Calculated properties

a single Cu adatom on Au(111) under 3% of biaxial tension
functional: r2SCAN+rVV10
minimum adatom–Au distance in the ground-state adsorption geometry: 2.48 Å
height above the topmost atom of the clean surface at the most stable adsorption site: 1.59 Å
Bader charge q in the most favorable site: 0.29 e
size of the adatom's Hirshfeld spin moment at its lowest-energy binding site: 0.00 μB
ΔE(hcp − fcc): 0.041 eV